Simulation summary

crystal, symmetry, system, functional, remark, result
cubic Co1 Ni1 Zn2, Fm-3m, -, DFT (PBEsol), -, density of states within about 0.2 eV of the Fermi energy 0.564 states/eV per atom; Fermi velocity averaged over the Fermi surface 3.502 10⁵ m/s; shear modulus (VRH average) 75.54 GPa; Hill-averaged Young's modulus 198.9 GPa; C11 223.2 GPa; C12 159.9 GPa
tetragonal C1 Hf1 N2 Zr2, I4/mmm, -, MS-B86bl, -, density of states within about 0.2 eV of the Fermi energy 0.255 states/eV per atom
tetragonal Ag8 Sn1, I4/mmm, -, HISS, doubtful, density of states within about 0.2 eV of the Fermi energy 0.187 states/eV per atom
Ti3Ga, Pmmn, -, TM, -, density of states within about 0.2 eV of the Fermi energy 0.847 states/eV per atom
(11-20)-oriented hexagonal C1 Nb1 Ru1 Zr1 surface, P-6m2, t_film = 6.2 Å, r2SCAN meta-GGA, -, density of states within about 0.2 eV of the Fermi energy 0.553 states/eV per atom
(100)-oriented tetragonal Ir1 Nb2 Si2 surface, P4/mbm, t_film = 6.1 Å, rMGGAC, -, density of states within about 0.2 eV of the Fermi energy 0.573 states/eV per atom
tetragonal B2 V3, P4/mbm, -, HSE06 hybrid DFT, -, density of states within about 0.2 eV of the Fermi energy 0.245 states/eV per atom
(100)-oriented orthorhombic Cu1 Sr1 Zn3 surface, Cmcm, t_film = 9.0 Å, DFT (PBEsol), -, density of states within about 0.2 eV of the Fermi energy 0.594 states/eV per atom
Nb1 Ti1, -, "(110) slab, around 10 angstroms thick, outermost niobium swapped out for tantalum", HSE12s, -, density of states within about 0.2 eV of the Fermi energy 1.482 states/eV per atom
2H-niobium(IV) telluride, P63/mmc, "two-dimensional crystal, 1-layer-thick film", r2SCAN+rVV10, -, density of states within about 0.2 eV of the Fermi energy 0.970 states/eV per atom
(100)-oriented tetragonal Mg1 Pt2 Sr1 Zn1 surface, I-4m2, t_film = 8.3 Å, r2SCAN meta-GGA, -, density of states within about 0.2 eV of the Fermi energy 0.488 states/eV per atom
(001)-oriented monoclinic Ag2 Ga1 Zn8 surface, C2/m, t_film = 19.0 Å, r2SCAN+rVV10, -, density of states within about 0.2 eV of the Fermi energy 0.252 states/eV per atom
(111)-oriented cubic C1 In2 Y6 surface, Fm-3m, t_film = 16.8 Å, r2SCAN meta-GGA, -, density of states within about 0.2 eV of the Fermi energy 0.688 states/eV per atom
Nb4VMn5, P4/mmm, -, DFT (PBEsol), -, density of states within about 0.2 eV of the Fermi energy 0.357 states/eV per atom; shear modulus (VRH average) 96.07 GPa; Hill-averaged Young's modulus 254.5 GPa; C11 460.6 GPa; C12 127.0 GPa; C13 135.6 GPa
tetragonal La5 P1 Se4, I4/mmm, -, r2SCAN meta-GGA, -, density of states within about 0.2 eV of the Fermi energy 0.491 states/eV per atom
(110)-oriented tetragonal In5 La4 Y1 surface, P4/mmm, t_film = 10.8 Å, r2SCAN+D3(BJ)+SOC, -, density of states within about 0.2 eV of the Fermi energy 0.727 states/eV per atom
(100)-oriented triclinic niobium(IV) oxide surface, P-1, t_film = 8.3 Å, DFT (PBEsol), -, density of states within about 0.2 eV of the Fermi energy 0.308 states/eV per atom
(100)-oriented tetragonal Ce1 Ni2 Si2 surface, I4/mmm, t_film = 6.0 Å, PBEsol+SOC, -, density of states within about 0.2 eV of the Fermi energy 1.748 states/eV per atom; highest spin moment of any atom 0.615 μ_B; maximum magnitude of the site-projected orbital moment 0.596 μ_B
(100)-oriented monoclinic Ba5 Mg1 surface, C2/m, t_film = 20.5 Å, r2SCAN meta-GGA, -, density of states within about 0.2 eV of the Fermi energy 1.530 states/eV per atom
Cu2ZnAl2, Pmmn, -, TM, -, density of states within about 0.2 eV of the Fermi energy 0.234 states/eV per atom
Ti2ZnN MAX phase, -, -, r2SCAN+D3(BJ)-ATM, -, density of states within about 0.2 eV of the Fermi energy 0.489 states/eV per atom
rhombohedral Au4 In2 Sb1, R-3m, -, N12, -, density of states within about 0.2 eV of the Fermi energy 0.402 states/eV per atom
MgZr, -, "(001) film, about 10 Å thick ({100} on the underlying cubic axes), with Ag for the outermost Mg", r2SCAN meta-GGA, doubtful, density of states within about 0.2 eV of the Fermi energy 0.451 states/eV per atom
(010)-oriented orthorhombic Ru2 V3 W1 surface, Cmmm, t_film = 6.4 Å, r2SCAN meta-GGA, -, density of states within about 0.2 eV of the Fermi energy 1.104 states/eV per atom
(001)-oriented orthorhombic As1 Nb1 Ni1 surface, Pnma, t_film = 14.4 Å, r2SCAN+rVV10, -, density of states within about 0.2 eV of the Fermi energy 0.506 states/eV per atom
(100)-oriented tetragonal Fe7 Ir1 surface, I4/mmm, t_film = 4.0 Å, r2SCAN meta-GGA, -, density of states within about 0.2 eV of the Fermi energy 1.011 states/eV per atom; spin polarisation near the Fermi level -66.92 %; highest spin moment of any atom 3.096 μ_B
Sn3BiTe4, R-3m, "(10-10) surface, 6.6 Å film", DFT-LDA, -, density of states within about 0.2 eV of the Fermi energy 0.308 states/eV per atom
(110)-oriented tetragonal Hf5 Te4 surface, I4/m, t_film = 22.5 Å, rev-vdW-DF2, -, density of states within about 0.2 eV of the Fermi energy 0.541 states/eV per atom
(110)-oriented tetragonal Nb1 Ru3 Ta1 Ti1 surface, P4mm, t_film = 4.3 Å, r2SCAN meta-GGA, -, density of states within about 0.2 eV of the Fermi energy 0.773 states/eV per atom
(001)-oriented monoclinic Ag1 Au5 Pd6 surface, P2/m, t_film = 6.9 Å, r2SCAN meta-GGA, -, density of states within about 0.2 eV of the Fermi energy 0.710 states/eV per atom
hexagonal As2 Hf6 V1, P-62m, -, WC, -, density of states within about 0.2 eV of the Fermi energy 0.717 states/eV per atom
SrIrCoSi2, I-4m2, -, optB88-vdW, -, density of states within about 0.2 eV of the Fermi energy 0.362 states/eV per atom